Computed values

Task: estimate the r²SCAN result for Al6Eu2CaGe6 [P-31m, trigonal].
Answer: calculated band gap 0.00 eV

Q: What does WC give for PtMgLiSb [F-43m, cubic]?
A: The calculated band gap is 0.00 eV.

Task: estimate the HSE result for W6Zr7O30 [P3, trigonal] (on the lattice of Ti7W6O30).
Answer: calculated band gap 0.00 eV

Task: estimate the HSE result for MgHgSe2 [P-4m2].
Answer: calculated band gap 1.33 eV

Q: What does r²SCAN give for Ag2Ni4MoTi [P-4m2, tetragonal]?
A: The calculated band gap is 0.00 eV.

Task: estimate the HSEsol result for Sn2Au5Cu5 [P2, monoclinic] (at 10 GPa).
Answer: calculated band gap 0.00 eV

Task: estimate the MS-B86bl result for Ni5ZrSc4 [P4/mmm, tetragonal] (+3% shear strain between [001] and [100]).
Answer: calculated band gap 0.00 eV

Q: What does HSE give for InBi2SbTe6 [Pm, monoclinic]?
A: The calculated band gap is 0.40 eV.

Q: What does GGA-PBEsol give for AlHf4C2Se [P-6m2, hexagonal] (+1.5% biaxial strain in the (0001) plane)?
A: The calculated band gap is 0.00 eV.

Task: estimate the HSE06+D3 result for ordered GaTe0.5S0.5 [R3m, rhombohedral] (-3% uniaxial strain along [1-100]).
Answer: calculated band gap 1.24 eV

Q: What does WC give for Ba2GeO4 [I4/mmm, tetragonal]?
A: The calculated band gap is 2.45 eV.

Q: What does GAM give for BaVBr6 [R-3] (remark: doubtful: it relaxed to a cell whose proportions differ from the given one's by over 8%)?
A: The calculated band gap is 0.00 eV.

Task: estimate the PBEsol+DMFT result for MgLa2CrO6 [R-3].
Answer: calculated band gap 0.33 eV

Q: What does SCAN give for Sn2PdNi2 [P3m1, trigonal]?
A: The calculated band gap is 0.00 eV.

Task: estimate the HSE06+D3 result for Si2H2Cl4 [P21/c, monoclinic].
Answer: calculated band gap 5.86 eV

Task: estimate the rSCAN result for SnGa2MgO6 [R3, rhombohedral].
Answer: calculated band gap 3.21 eV